We ran r2SCAN meta-GGA on melt-quenched amorphous Si0.94Ca0.06O0.277N1.109 (remark: a learned potential made the glass) and found that its static dielectric constant is 8.183. When melt-quenched amorphous (Ta2O5)0.439(MgO)0.561 is calculated with r2SCAN meta-GGA (remark: a learned potential made the glass), the static dielectric constant is 16.155. We ran r2SCAN meta-GGA on amorphous Mg28Ta26Hf24Al22 oxide (remark: a learned potential made the glass) and found that its static dielectric constant is 17.035. We ran r2SCAN meta-GGA on melt-quenched amorphous (Ta2O5)0.274(ZrO2)0.484(TiO2)0.242 (remark: a learned potential made the glass) and found that its static dielectric constant is 23.807. We ran r2SCAN meta-GGA on melt-quenched amorphous (In2O3)0.515(SnO2)0.318(ZnO)0.167 (remark: a learned potential made the glass) and found that its static dielectric constant is 15.290. When melt-quenched amorphous (Al2O3)0.351(TiO2)0.527(BaO)0.122 is calculated with r2SCAN meta-GGA (remark: a learned potential made the glass), the static dielectric constant is 14.432. When melt-quenched amorphous (SiO2)0.615(SrO)0.268(Na2O)0.117 is calculated with r2SCAN meta-GGA (remark: a learned potential made the glass), the static dielectric constant is 6.692. When melt-quenched amorphous (ZnO)0.693(In2O3)0.307 is calculated with r2SCAN meta-GGA (remark: a learned potential made the glass), the static dielectric constant is 14.412. When SnInZnHfOx glass (Sn:In:Zn:Hf = 34:31:30:5) is calculated with r2SCAN meta-GGA (remark: a learned potential made the glass), the static dielectric constant is 15.799. When melt-quenched amorphous Ge26As28Te18Se28 (at.%) is calculated with r2SCAN meta-GGA (remark: a learned potential made the glass), the static dielectric constant is 14.456. We ran r2SCAN meta-GGA on melt-quenched amorphous (ZrO2)0.424(TiO2)0.4(Al2O3)0.176 (remark: a learned potential made the glass) and found that its static dielectric constant is 19.953. We ran r2SCAN meta-GGA on melt-quenched amorphous Si0.89B0.11O0.4N1.03 (remark: a learned potential made the glass) and found that its static dielectric constant is 7.600. We ran r2SCAN meta-GGA on melt-quenched amorphous Si0.73Ba0.21Y0.06O0.542N0.812 (remark: a learned potential made the glass) and found that its static dielectric constant is 10.057. When melt-quenched amorphous Si0.68B0.17Al0.09Ba0.06O1.294N0.344 is calculated with r2SCAN meta-GGA (remark: a learned potential made the glass), the static dielectric constant is 5.547. We ran r2SCAN meta-GGA on melt-quenched amorphous (SiO2)0.817(Li2O)0.142(B2O3)0.041 (remark: a learned potential made the glass) and found that its static dielectric constant is 4.726. We ran r2SCAN meta-GGA on amorphous Si45B30Ge25 oxide (remark: a learned potential made the glass) and found that its static dielectric constant is 3.962. We ran r2SCAN meta-GGA on melt-quenched amorphous (Al2O3)0.635(SiO2)0.261(Na2O)0.104 (remark: a learned potential made the glass) and found that its static dielectric constant is 8.061. We ran r2SCAN meta-GGA on melt-quenched amorphous B0.55La0.36Si0.09O1.067N0.319 (remark: a learned potential made the glass) and found that its static dielectric constant is 13.002. We ran r2SCAN meta-GGA on melt-quenched amorphous (ZnO)0.742(Ga2O3)0.17(In2O3)0.088 (remark: a learned potential made the glass) and found that its static dielectric constant is 14.228. When melt-quenched amorphous (B2O3)0.297(SiO2)0.338(GeO2)0.311(P2O5)0.054 is calculated with r2SCAN meta-GGA (remark: a learned potential made the glass), the static dielectric constant is 4.308. When amorphous Ge33Se54Te13 is calculated with r2SCAN meta-GGA (remark: a learned potential made the glass), the static dielectric constant is 10.671. We ran r2SCAN meta-GGA on amorphous In86Zn8Al6 oxide (remark: a learned potential made the glass) and found that its static dielectric constant is 15.670. When amorphous Ge36As30Se34 is calculated with r2SCAN meta-GGA (remark: a learned potential made the glass), the static dielectric constant is 18.491. We ran r2SCAN meta-GGA on melt-quenched amorphous (HfO2)0.74(SrO)0.26 (remark: a learned potential made the glass) and found that its static dielectric constant is 16.078.